InGa4PAs4 [Imm2]
functional: DFT (PBEsol)
lowest zone-center optical phonon frequency (negative if imaginary): 47.69 cm-1